HgN6 (P21/c), under biaxial strain of +1.5% in the (100) plane
functional: rev-vdW-DF2
direction-averaged hole mass m_h (harmonic mean): 2.476 m_0
strain energy: 0.227 meV/atom
average in-plane stress (σ_xx + σ_yy)/2 (tensile > 0): 0.270 GPa

CH4N2Se (Pmc21), at 2 GPa
functional: HSE06+BSE
lowest direct exciton binding energy: 0.803 eV
refractive index at 589 nm including excitonic effects: 2.123

WNbTe4, atomically thin sheet, uniaxial strain ε_yy = +1%, y in-plane and ⊥ shortest lattice vector
functional: WC
vacuum work function: 5.04 eV

Tl2SnBr6 (Fm-3m)
functional: SevenNet-l3i5 (machine-learned potential)
lowest ω_opt(Γ) (< 0 if imaginary): -33.03 cm-1

SnCo2Hf (P42/mmc), magnetic moments reversed on every other (100) plane
functional: DFT-r2SCAN
electronic density of states near the Fermi level (within about 0.4 eV): 0.486 states/eV per atom
maximum local spin moment: 1.226 μ_B

Pr2Ti2O5S2 (I4/mmm)
functional: DFT-r2SCAN
magnetic moment: 0.36 Bohr magnetons per atom

FeKO6I (P312), P = 5 GPa
functional: DFT-r2SCAN
unit-cell parameter a: 4.972 Å
unit cell dimension c: 5.611 Å
density: 4.394 g/cm³
average nearest-neighbor distance: 1.951 Å
mean distance between the potassium site and the 6 closest atoms: 2.592 Å

Ba3CaRh2O8 (P-3m1)
functional: DFT-PBEsol
magnetic moment: 0.11 Bohr magnetons per atom

Ti2Ag (I4/mmm), -0.75% uniaxial strain along [001]
functional: DFT-r2SCAN
avg. transverse strain ε_T: 0.319 %

CoNi4La2Si3 (P-4m2), [100]–[001] shear strain: +1.8%
functional: MACE-MPA-0 (machine-learned potential)
strain energy: 0.673 meV/atom
stress in shear: 0.741 GPa

CoKCs2C6N6 (Fm-3m)
functional: DD-r2SCANH
calculated bandgap: 9.58 eV

IrNi7 (Fm-3m), +1.5% uniaxial strain along [001]
functional: MACE-MPA-0 (machine-learned potential)
strain energy: 1.477 meV/atom
σ (uniaxial, tension positive): 2.804 GPa